HSE06 hybrid DFT gives polar orthorhombic (Pca21) Hf0.5Zr0.5O2 with N on 3.12% of the anion sites and compensating vacancies on 1.56% of the O sites (stress-free, one quasi-random Hf16Zr16O61N2 cell, single domain, axis 1 the long one and 3 along the polarization as counted from fluorite) (remark: not checked against measurements) a d33 of -0.9 pm/V, a d31 of -3.2 pm/V, a d32 of -1.9 pm/V, a d15 of -2.8 pm/V, a d24 of 6.5 pm/V and a d33,f piezo coefficient of a clamped thin film (c-axis direction) of -2.41 pm/V.
r2SCAN+rVV10 predicts that w-AlN with 16.7% In on the cation sublattice, ordered as complete columns parallel to c (relaxed lattice, Al40In8N48 simulation cell, single ferroelectric domain) (remark: this method missed its lab check) has a d33 of 5.4 pm/V, a d31 of -2.3 pm/V, a d15 of -3.3 pm/V and a d33,f piezo coefficient of a clamped thin film (c-axis direction) of 4.00 pm/V.